First-principles data

According to PBEsol on r2SCAN geometries, S substituting for O at the I2 intrinsic stacking fault on (0001) in ZnO (zinc oxide) (space group P6_3mc) (q = 0) (remark: not checked against measurements) has an E_seg at the site nearest the fault plane, negative for binding of -0.075 eV.

At the r2SCAN (VASP) level, P substituting for C at an intrinsic stacking fault (ISF) on (111) in SiC (silicon carbide) (space group F-43m) (q = +1) (remark: not checked against measurements; uncertain by about 0.01 eV from the potential step across the fault) shows a dopant segregation energy at the site closest to the fault plane, taken from the side of the polar fault with the lower dopant energy, negative values meaning segregation is favored of 0.151 eV and a dopant segregation energy at the most favorable site near the fault, taken from the side of the polar fault with the lower dopant energy, negative values meaning segregation is favored of -0.034 eV.

At the r2SCAN level, iron on an indium site at an antiphase domain boundary lying on (110) in InAs (indium arsenide) (space group F-43m) (with an in-plane translation away from the ideal structure, q = 0) (remark: not checked against measurements; the reference site may not be converged) shows an E_seg at the site nearest the fault plane, negative for binding of 0.137 eV and a minimum segregation energy among sites near the fault, negative if attractive of -0.025 eV.

According to HSE06 on r2SCAN geometries, P on Te's site at the intrinsic stacking fault on (111) in ZnTe (space group F-43m) (charge -1) (remark: not checked against measurements) has a dopant segregation energy at the site closest to the fault plane, taken from the side of the polar fault with the lower dopant energy, negative values meaning segregation is favored of 0.042 eV and a dopant segregation energy at the most favorable site near the fault, taken from the side of the polar fault with the lower dopant energy, negative values meaning segregation is favored of 0.025 eV.

According to PBEsol on r2SCAN geometries, Bi_C at the (111) CTB in C (carbon) (space group Fd-3m) (q = 0, impurity together with the carrier it contributes, as at high dopant concentration) (remark: not checked against measurements) has an E_seg at the site nearest the fault plane, negative for binding of -0.481 eV and a minimum segregation energy among sites near the fault, negative if attractive of -0.578 eV.

At the RPBE on rescaled rev-vdW-DF2 geometries level, Al in place of one Si atom 0.6 Å below the Ni-terminated δ-Ni2Si(100) surface (axes b < a < c) (remark: the same calculation in rev-vdW-DF2 missed its lab check on pure metals) shows a solute segregation energy (zero at the corresponding site 3.5 Å deep, negative where this site is more stable) of 0.22 eV.

At the r2SCAN+rVV10 on rescaled rev-vdW-DF2 geometries level, the Nb_Si defect 0.6 Å beneath the Co/Si-terminated (100) surface of CoSi (remark: the same calculation in rev-vdW-DF2 missed its lab check on pure metals; the slab may have a lower magnetic state) shows a solute segregation energy (zero at the corresponding site 4.4 Å deep, negative where this site is more stable) of -0.67 eV.

According to PBEsol on r2SCAN geometries, Se substituting for Rh at an intrinsic stacking fault (ISF) on (111) in Rh (rhodium) (space group Fm-3m) (remark: not checked against measurements) has an E_seg at the site nearest the fault plane, negative for binding of -0.149 eV.

According to RPBE on r2SCAN geometries, Pt substituting for Ir at an intrinsic stacking fault (ISF) on (111) in Ir (iridium) (space group Fm-3m) (remark: not checked against measurements) has an E_seg at the site nearest the fault plane, negative for binding of -0.032 eV.

According to PBEsol on rescaled r2SCAN geometries (VASP), Si_P at the (111) CTB in BP (boron phosphide) (space group F-43m) (rotational twin, charge state -1) (remark: not checked against measurements; uncertain by about 0.005 eV from the potential step across the fault) has a dopant segregation energy at the site closest to the fault plane, taken from the side of the polar fault with the lower dopant energy, negative values meaning segregation is favored of -0.057 eV.

At the RPBE on r2SCAN geometries level, Pd replacing Ru at the peak of the γ-surface path for a 1/3[-12-10] displacement on (10-10) in Ru (ruthenium) (space group P6_3/mmc) (remark: not checked against measurements; the reference site may not be converged) shows an E_seg at the site nearest the fault plane, negative for binding of -0.330 eV.

At the r2SCAN level, copper on a nickel site at an antiphase domain boundary lying on (110) in NiAl (nickel monoaluminide) (space group Pm-3m) (displacement vector 1/2[1-11], after lateral displacement from the ideal structure) (remark: not checked against measurements) shows an E_seg at the site nearest the fault plane, negative for binding of -0.132 eV.